Computed values

[transition-state theory on rev-vdW-DF2//r2SCAN+rVV10 (no better than guessing on published processes)] Cu(111) (bare) vs. AlN(0001) (top Al atoms: 75% NH2, 25% NH3), initial uptake of trichloro(cyclopentadienyl)hafnium with no inhibitor, precursor pressure of 10 Pa (remark: this method missed its lab check on sticking probabilities; first steps on ideal surfaces, not a film's selectivity; the limits are for a further step that takes 1 s or no time; this approach missed its lab check on selectivity): minimum log10 ratio of the uptake rate on Cu(111) to that on AlN at 150 °C = 5.3, minimum log10 ratio of the uptake rate on Cu(111) to that on AlN at 250 °C = 2.2, minimum log10 ratio of the uptake rate on Cu(111) to that on AlN at 350 °C = 0.2, log10(uptake rate on Cu(111) / uptake rate on AlN) at 150 °C, upper limit = 14.8, log10(uptake rate on Cu(111) / uptake rate on AlN) at 250 °C, upper limit = 12.8, log10(uptake rate on Cu(111) / uptake rate on AlN) at 350 °C, upper limit = 11.1